Simulation summary

Tb/AlSb(001) Schottky contact by r2SCAN with HSE06 band edges (remark: this method failed a lab check: a barrier's change between two contacts on one III–V crystal; this method failed a lab check: a barrier's change between two nitrides or other such compounds on Si or Ge; 4f levels left out) => electron barrier 0.528 eV, hole barrier 1.04 eV